{"formula": "Ti4SiC3", "sg": "Pm-3m", "xc": "GGA-PBEsol", "enthalpy of formation [eV/atom]": -0.45}
{"formula": "tetragonal MgAg2SnS4 (magnesium silver tin sulfide)", "sg": "I-42m, #121", "xc": "r²SCAN", "remark": "without LO-TO splitting", "highest phonon wavenumber at q = 0 (without LO–TO splitting) [1/cm]": 341}